* amorphous InGaZnO4, O atom (bonded to 2 Ga and 2 Zn; 3.32 Å from the defect) at interstitial H (charge -1; as H on metal; nearest metals Ga at 1.6 Å, In at 2.5 Å, In at 2.8 Å, In at 3.1 Å and Ga at 3.2 Å): r2SCAN meta-GGA (remark: not checked against measurements; a learned potential made the glass; usually not the lowest form at this charge; without the cell's charged background, about 0.2 eV higher per unit of positive charge; with the core hole its sign may differ) initial-state O 1s binding-energy shift (relative to its element's mean in the defect-free film) -0.04 eV, initial-state O 1s binding-energy shift (relative to the same atom without the defect) -0.05 eV
* amorphous mixed oxide of indium, gallium and zinc in the atomic proportions 2:2:1, O atom (bonded to 3 In; 3.28 Å from the defect) at interstitial H (charge -1; as H on metal; nearest metals Ga at 1.8 Å, In at 1.9 Å, Ga at 2.8 Å, In at 3.1 Å and In at 3.3 Å): r2SCAN meta-GGA (remark: not checked against measurements; a learned potential made the glass; usually not the lowest form at this charge; without the cell's charged background, about 0.2 eV higher per unit of positive charge; with the core hole its sign may differ) initial-state O 1s binding-energy shift (relative to its element's mean in the defect-free film) -0.88 eV, initial-state O 1s binding-energy shift (relative to the same atom without the defect) -0.08 eV
* amorphous gallium zinc oxide with an atomic Ga:Zn ratio of 2:1, O atom (bonded to 3 Ga; to 2 Ga and 1 Zn without the defect; 4.00 Å from the defect) at an O vacancy holding one H (charge +1; as H on metal; the missing O was bonded to 2 Ga and 1 Zn; nearest metals Ga at 1.8 Å, Zn at 2.2 Å, Ga at 2.8 Å, Ga at 3.1 Å and Ga at 3.3 Å): r2SCAN meta-GGA (remark: not checked against measurements; a learned potential made the glass; without the cell's charged background, about 0.2 eV higher per unit of positive charge; with the core hole its sign may differ) initial-state O 1s binding-energy shift (relative to its element's mean in the defect-free film) 0.40 eV, initial-state O 1s binding-energy shift (relative to the same atom without the defect) -0.48 eV
* amorphous In-Ga-Zn oxide (In:Ga:Zn = 1:3:2), O atom (bonded to 2 Ga; to 3 Ga without the defect; 2.14 Å from the defect) at interstitial H (charge +1; as a hydroxyl; nearest metals Ga at 2.5 Å, Zn at 2.7 Å, In at 2.8 Å, Ga at 3.4 Å and Ga at 3.4 Å): r2SCAN meta-GGA (remark: not checked against measurements; a learned potential made the glass; without the cell's charged background, about 0.2 eV higher per unit of positive charge; with the core hole its sign may differ) initial-state O 1s binding-energy shift (relative to its element's mean in the defect-free film) -0.58 eV, initial-state O 1s binding-energy shift (relative to the same atom without the defect) -0.26 eV
* amorphous indium zinc oxide with an atomic In:Zn ratio of 1:3, O atom (bonded to 2 In and 2 Zn; 3.72 Å from the defect) at interstitial H (charge -1; as a hydroxyl; nearest metals Zn at 2.3 Å, Zn at 2.3 Å, Zn at 2.4 Å, Zn at 2.5 Å and Zn at 2.7 Å): r2SCAN meta-GGA (remark: not checked against measurements; a learned potential made the glass; it may ionize in a larger cell; metals trap two of the electrons, and in HSE06 such forms are almost never as stable as charge +1; includes a lasting rearrangement of the glass; without the cell's charged background, about 0.2 eV higher per unit of positive charge; with the core hole its sign may differ) initial-state O 1s binding-energy shift (relative to its element's mean in the defect-free film) 0.45 eV, initial-state O 1s binding-energy shift (relative to the same atom without the defect) -0.03 eV
* amorphous mixed oxide of indium, gallium and zinc in the atomic proportions 2:1:2, O atom (bonded to 2 In, 1 Ga and 1 Zn; 3.97 Å from the defect) at interstitial H (charge -1; as H on metal; nearest metals Ga at 1.7 Å, In at 1.9 Å, In at 3.0 Å, Ga at 3.0 Å and In at 3.2 Å): r2SCAN meta-GGA (remark: not checked against measurements; a learned potential made the glass; usually not the lowest form at this charge; without the cell's charged background, about 0.2 eV higher per unit of positive charge; with the core hole its sign may differ) initial-state O 1s binding-energy shift (relative to its element's mean in the defect-free film) 0.11 eV, initial-state O 1s binding-energy shift (relative to the same atom without the defect) -0.08 eV
* amorphous mixed oxide of indium, gallium and zinc in the atomic proportions 3:1:1, O atom (bonded to 2 In, 1 Ga and 1 Zn; 3.79 Å from the defect) at an O vacancy holding one H (charge +1; as H on metal; the missing O was bonded to 3 In; nearest metals In at 2.1 Å, In at 2.1 Å, In at 2.1 Å, Ga at 3.5 Å and In at 3.8 Å): r2SCAN meta-GGA (remark: not checked against measurements; a learned potential made the glass; without the cell's charged background, about 0.2 eV higher per unit of positive charge; with the core hole its sign may differ) initial-state O 1s binding-energy shift (relative to its element's mean in the defect-free film) -0.34 eV, initial-state O 1s binding-energy shift (relative to the same atom without the defect) -0.37 eV
* amorphous indium zinc oxide with an atomic In:Zn ratio of 1:5, O atom (bonded to 3 In and 1 Zn; 3.91 Å from the defect) at interstitial H (charge -1; as a hydroxyl; nearest metals Zn at 2.3 Å, Zn at 2.3 Å, In at 2.5 Å, Zn at 2.6 Å and Zn at 2.6 Å): r2SCAN meta-GGA (remark: not checked against measurements; a learned potential made the glass; it may ionize in a larger cell; metals trap two of the electrons, and in HSE06 such forms are almost never as stable as charge +1; includes a lasting rearrangement of the glass; without the cell's charged background, about 0.2 eV higher per unit of positive charge; with the core hole its sign may differ) initial-state O 1s binding-energy shift (relative to its element's mean in the defect-free film) -0.02 eV, initial-state O 1s binding-energy shift (relative to the same atom without the defect) -0.02 eV
* amorphous In-Ga-Zn oxide (In:Ga:Zn = 1:3:6), O atom (bonded to 1 Ga and 2 Zn; to 1 Ga and 3 Zn without the defect; 3.52 Å from the defect) at an O vacancy holding two H (charge +2; as one H on metal and a hydroxyl; the missing O was bonded to 1 Ga and 3 Zn; nearest metals Ga at 1.7 Å, Zn at 2.0 Å, Zn at 2.1 Å, Zn at 2.4 Å and Ga at 3.3 Å): r2SCAN meta-GGA (remark: not checked against measurements; a learned potential made the glass; includes a lasting rearrangement of the glass; without the cell's charged background, about 0.2 eV higher per unit of positive charge; with the core hole its sign may differ) initial-state O 1s binding-energy shift (relative to its element's mean in the defect-free film) -0.30 eV, initial-state O 1s binding-energy shift (relative to the same atom without the defect) -0.57 eV
* amorphous mixed oxide of indium, gallium and zinc in the atomic proportions 1:2:1, O atom (bonded to 2 In, 1 Ga and 1 Zn; 2.77 Å from the defect) at an O vacancy holding one H (charge +1; as H on metal; the missing O was bonded to 2 In and 1 Ga; nearest metals In at 2.0 Å, In at 2.1 Å, Ga at 3.0 Å, In at 3.3 Å and Zn at 3.3 Å): r2SCAN meta-GGA (remark: not checked against measurements; a learned potential made the glass; without the cell's charged background, about 0.2 eV higher per unit of positive charge; with the core hole its sign may differ) initial-state O 1s binding-energy shift (relative to its element's mean in the defect-free film) 0.61 eV, initial-state O 1s binding-energy shift (relative to the same atom without the defect) 0.21 eV
* amorphous gallium zinc oxide with an atomic Ga:Zn ratio of 1:5, O atom (bonded to 4 Zn; 3.46 Å from the defect) at an O vacancy holding two H (charge +2; as one H on metal and a hydroxyl; the missing O was bonded to 4 Zn; nearest metals Zn at 2.1 Å, Zn at 2.2 Å, Zn at 2.3 Å, Zn at 2.8 Å and Zn at 3.7 Å): r2SCAN meta-GGA (remark: not checked against measurements; a learned potential made the glass; without the cell's charged background, about 0.2 eV higher per unit of positive charge; with the core hole its sign may differ) initial-state O 1s binding-energy shift (relative to its element's mean in the defect-free film) 0.16 eV, initial-state O 1s binding-energy shift (relative to the same atom without the defect) 0.16 eV
* amorphous In-Ga-Zn oxide (In:Ga:Zn = 4:2:3), O atom (bonded to 3 In and 1 Ga; 3.19 Å from the defect) at an O vacancy (charge 0; the missing O was bonded to 2 In and 1 Ga; nearest metals Ga at 1.4 Å, In at 1.8 Å, In at 2.3 Å, Zn at 2.7 Å and Zn at 3.4 Å): r2SCAN meta-GGA (remark: not checked against measurements; a learned potential made the glass; with the core hole its sign may differ) initial-state O 1s binding-energy shift (relative to its element's mean in the defect-free film) 0.57 eV, initial-state O 1s binding-energy shift (relative to the same atom without the defect) -0.24 eV
* a-Ga2O3, O atom (of a hydroxyl; neighbours Ga at 1.84 Å (which has 4 O), Ga at 2.10 Å (5 O); H at 1.003 Å; 1.0 Å from the defect) at interstitial H (charge -1; as a hydroxyl; nearest metals Ga at 2.5 Å, Ga at 2.5 Å, Ga at 2.8 Å, Ga at 3.0 Å and Ga at 3.0 Å): r2SCAN meta-GGA (remark: not checked against measurements; a learned potential made the glass; metals trap two of the electrons, and in HSE06 such forms are almost never as stable as charge +1; includes a lasting rearrangement of the glass; without the cell's charged background, about 0.2 eV higher per unit of positive charge; with the core hole its sign may differ) initial-state O 1s binding-energy shift (relative to its element's mean in the defect-free film) 0.06 eV, initial-state O 1s binding-energy shift (relative to the same atom without the defect) -0.05 eV
* amorphous mixed oxide of indium, gallium and zinc in the atomic proportions 3:1:2, O atom (bonded to 1 In, 1 Ga and 1 Zn; 3.79 Å from the defect) at an O vacancy (charge 0; the missing O was bonded to 1 In and 3 Zn; nearest metals In at 1.7 Å, Zn at 2.0 Å, Zn at 2.3 Å, Zn at 2.5 Å and Zn at 3.4 Å): r2SCAN meta-GGA (remark: not checked against measurements; a learned potential made the glass; it may ionize in a larger cell; with the core hole its sign may differ) initial-state O 1s binding-energy shift (relative to its element's mean in the defect-free film) -0.46 eV, initial-state O 1s binding-energy shift (relative to the same atom without the defect) 0.02 eV
* amorphous In-Ga-Zn oxide (In:Ga:Zn = 10:1:1), O atom (neighbours Ga at 1.93 Å (which has 5 O), In at 2.16 Å (4 O), In at 2.17 Å (3 O), In at 2.36 Å (6 O); 2.34 Å from the defect) at an O vacancy holding one H (charge -1; as H on metal; the missing O was bonded to 3 In; nearest metals In at 2.1 Å, In at 2.2 Å, In at 2.3 Å, In at 2.6 Å and In at 3.6 Å): r2SCAN meta-GGA (remark: not checked against measurements; a learned potential made the glass; it may ionize in a larger cell; metals trap two of the electrons, and in HSE06 such forms are almost never as stable as charge +1; without the cell's charged background, about 0.2 eV higher per unit of positive charge; with the core hole its sign may differ) initial-state O 1s binding-energy shift (relative to its element's mean in the defect-free film) 0.49 eV, initial-state O 1s binding-energy shift (relative to the same atom without the defect) 0.65 eV
* amorphous mixed oxide of indium, gallium and zinc in the atomic proportions 1:1:4, O atom (bonded to 4 Zn; 3.22 Å from the defect) at interstitial H (charge -1; as H on metal; nearest metals Ga at 1.6 Å, Zn at 2.6 Å, Zn at 2.9 Å, Zn at 3.0 Å and Zn at 3.0 Å): r2SCAN meta-GGA (remark: not checked against measurements; a learned potential made the glass; usually not the lowest form at this charge; without the cell's charged background, about 0.2 eV higher per unit of positive charge; with the core hole its sign may differ) initial-state O 1s binding-energy shift (relative to its element's mean in the defect-free film) 0.14 eV, initial-state O 1s binding-energy shift (relative to the same atom without the defect) 0.11 eV
* amorphous mixed oxide of indium, gallium and zinc in the atomic proportions 1:1:2, O atom (bonded to 2 In, 1 Ga and 1 Zn; 3.05 Å from the defect) at an O vacancy holding two H (charge +2; as one H on metal and a hydroxyl; the missing O was bonded to 1 In, 1 Ga and 2 Zn; nearest metals In at 2.0 Å, Zn at 2.2 Å, Zn at 2.4 Å, Ga at 2.6 Å and Zn at 3.5 Å): r2SCAN meta-GGA (remark: not checked against measurements; a learned potential made the glass; includes a lasting rearrangement of the glass; without the cell's charged background, about 0.2 eV higher per unit of positive charge; with the core hole its sign may differ) initial-state O 1s binding-energy shift (relative to its element's mean in the defect-free film) 0.31 eV, initial-state O 1s binding-energy shift (relative to the same atom without the defect) 0.02 eV
* a-In2O3, O atom (bonded to 4 In; 3.14 Å from the defect) at interstitial H (charge +1; as a hydroxyl; nearest metals In at 2.5 Å, In at 2.5 Å, In at 2.6 Å, In at 2.7 Å and In at 2.8 Å): r2SCAN meta-GGA (remark: not checked against measurements; a learned potential made the glass; without the cell's charged background, about 0.2 eV higher per unit of positive charge; with the core hole its sign may differ) initial-state O 1s binding-energy shift (relative to its element's mean in the defect-free film) 0.01 eV, initial-state O 1s binding-energy shift (relative to the same atom without the defect) 0.10 eV
* amorphous In-Ga-Zn oxide (In:Ga:Zn = 2:1:1), O atom (bonded to 1 In, 2 Ga and 1 Zn; to 2 Ga and 1 Zn without the defect; 3.22 Å from the defect) at an O vacancy holding two H (charge +2; as one H on metal and a hydroxyl; the missing O was bonded to 2 Ga and 1 Zn; nearest metals Ga at 1.8 Å, Ga at 1.9 Å, Zn at 2.1 Å, Ga at 2.5 Å and Ga at 3.7 Å): r2SCAN meta-GGA (remark: not checked against measurements; a learned potential made the glass; without the cell's charged background, about 0.2 eV higher per unit of positive charge; with the core hole its sign may differ) initial-state O 1s binding-energy shift (relative to its element's mean in the defect-free film) 0.90 eV, initial-state O 1s binding-energy shift (relative to the same atom without the defect) 0.15 eV
* amorphous mixed oxide of indium, gallium and zinc in the atomic proportions 2:1:3, O atom (neighbours Zn at 1.94 Å (which has 4 O), In at 2.15 Å (5 O), Zn at 2.16 Å (5 O), In at 2.24 Å (5 O); 3.34 Å from the defect) at an O vacancy holding one H (charge +1; as H on metal; the missing O was bonded to 1 In and 2 Zn; nearest metals Zn at 2.0 Å, Zn at 2.2 Å, In at 2.5 Å, Zn at 3.0 Å and In at 3.1 Å): r2SCAN meta-GGA (remark: not checked against measurements; a learned potential made the glass; without the cell's charged background, about 0.2 eV higher per unit of positive charge; with the core hole its sign may differ) initial-state O 1s binding-energy shift (relative to its element's mean in the defect-free film) -0.13 eV, initial-state O 1s binding-energy shift (relative to the same atom without the defect) -0.72 eV
* amorphous In-Ga oxide (In:Ga = 1:5), O atom (bonded to 3 Ga; 3.99 Å from the defect) at an O vacancy holding one H (charge +1; as H on metal; the missing O was bonded to 3 Ga; nearest metals Ga at 1.8 Å, Ga at 1.8 Å, Ga at 2.2 Å, Ga at 3.5 Å and Ga at 3.9 Å): r2SCAN meta-GGA (remark: not checked against measurements; a learned potential made the glass; without the cell's charged background, about 0.2 eV higher per unit of positive charge; with the core hole its sign may differ) initial-state O 1s binding-energy shift (relative to its element's mean in the defect-free film) 0.51 eV, initial-state O 1s binding-energy shift (relative to the same atom without the defect) 0.45 eV
* amorphous indium zinc oxide with an atomic In:Zn ratio of 1:2, O atom (bonded to 1 In and 3 Zn; 3.47 Å from the defect) at interstitial H (charge -1; as a hydroxyl; nearest metals Zn at 2.4 Å, Zn at 2.5 Å, In at 2.6 Å, In at 2.6 Å and In at 2.8 Å): r2SCAN meta-GGA (remark: not checked against measurements; a learned potential made the glass; it may ionize in a larger cell; metals trap two of the electrons, and in HSE06 such forms are almost never as stable as charge +1; includes a lasting rearrangement of the glass; without the cell's charged background, about 0.2 eV higher per unit of positive charge; with the core hole its sign may differ) initial-state O 1s binding-energy shift (relative to its element's mean in the defect-free film) -0.01 eV, initial-state O 1s binding-energy shift (relative to the same atom without the defect) -0.14 eV
* amorphous indium gallium oxide with an atomic In:Ga ratio of 1:1, O atom (bonded to 1 In and 3 Ga; to 1 In and 2 Ga without the defect; 2.91 Å from the defect) at interstitial H (charge -1; as a hydroxyl; nearest metals Ga at 2.5 Å, Ga at 2.5 Å, Ga at 2.5 Å, In at 2.5 Å and Ga at 3.1 Å): r2SCAN meta-GGA (remark: not checked against measurements; a learned potential made the glass; metals trap two of the electrons, and in HSE06 such forms are almost never as stable as charge +1; includes a lasting rearrangement of the glass; without the cell's charged background, about 0.2 eV higher per unit of positive charge; with the core hole its sign may differ) initial-state O 1s binding-energy shift (relative to its element's mean in the defect-free film) 0.12 eV, initial-state O 1s binding-energy shift (relative to the same atom without the defect) -0.14 eV
* amorphous indium gallium oxide with an atomic In:Ga ratio of 2:1, O atom (bonded to 2 In and 2 Ga; 3.59 Å from the defect) at an O vacancy (charge +2; the missing O was bonded to 3 In and 1 Ga; nearest metals In at 2.1 Å, Ga at 2.1 Å, In at 2.4 Å, In at 2.7 Å and Ga at 3.1 Å): r2SCAN meta-GGA (remark: not checked against measurements; a learned potential made the glass; without the cell's charged background, about 0.2 eV higher per unit of positive charge; with the core hole its sign may differ) initial-state O 1s binding-energy shift (relative to its element's mean in the defect-free film) 0.17 eV, initial-state O 1s binding-energy shift (relative to the same atom without the defect) -0.03 eV
* amorphous In-Ga-Zn oxide (In:Ga:Zn = 5:1:3), O atom (bonded to 2 In and 2 Zn; 3.56 Å from the defect) at an O vacancy (charge +2; the missing O was bonded to 3 In and 1 Zn; nearest metals In at 2.3 Å, In at 2.7 Å, Zn at 2.7 Å, In at 2.8 Å and In at 3.4 Å): r2SCAN meta-GGA (remark: not checked against measurements; a learned potential made the glass; includes a lasting rearrangement of the glass; without the cell's charged background, about 0.2 eV higher per unit of positive charge; with the core hole its sign may differ) initial-state O 1s binding-energy shift (relative to its element's mean in the defect-free film) -0.01 eV, initial-state O 1s binding-energy shift (relative to the same atom without the defect) -0.33 eV